First-principles data

| Formula | Space group | Functional | Average volume per atom [Å³ per atom] |
|---|---|---|---|
| hexagonal FeTe$_2$Zr$_6$ | #189 | DFT (PBEsol) | 20.5 |
| MoReS2Te2 | Imm2 | MACE-MPA-0 (machine-learned potential) | 22.2 |
| HfZrSiGeO8 | Pm | MACE-MPA-0 (machine-learned potential) | 11.4 |
| tetragonal CdMgTe$_2$ | #115 | RPBE | 37.1 |
| monoclinic Nb$_4$S$_5$Te$_3$ | #8 | PBE+D3(BJ) | 21.2 |
| orthorhombic CGe$_2$Si$_2$Sn | #44 | DFT-LDA | 18.3 |
| monoclinic MoNbS$_4$ | #8 | optB88-vdW | 18.7 |
| rhombohedral Li$_2$NbO$_6$Sb | #148 | DFT (PBE) | 10.8 |
| L10 NiPt | - | PET-OMat-S (machine-learned potential) | 13.3 |
| hexagonal ZnZr$_3$ | #194 | MACE-MPA-0 (machine-learned potential) | 20.6 |
| monoclinic InNb$_2$S$_4$ScSe$_4$ | #8 | r²SCAN+rVV10 | 23.1 |
| tetragonal PdRu | #123 | PET-OMAD-S (machine-learned potential) | 13.9 |
| monoclinic La$_2$O$_8$SbTa | #8 | SevenNet-0 (machine-learned potential) | 14.0 |
| trigonal CNbTi | #156 | DFT (r2SCAN) | 13.5 |
| AlGa2BN4 | Amm2 | PET-MAD-S 1.6+D3(BJ) (machine-learned potential) | 9.6 |
| monoclinic HfSe$_2$Te$_2$Zr | #10 | rVV10 | 28.9 |